DFT results

Task: estimate the rev-vdW-DF2 result for atomic N adsorbed on W(110).
Answer: shortest N-W distance (adsorbate N, surface W) 1.98 angstrom